CaMg2Zn in Cmcm / r²SCAN / compression modulus: 38 GPa
tetragonal BaAuIn<sub>6</sub> in P4/mmm, No. 123 / r²SCAN / interband ε<sub>2</sub> at 3 eV: 15 / interband ε<sub>2</sub> at 5 eV: 3.1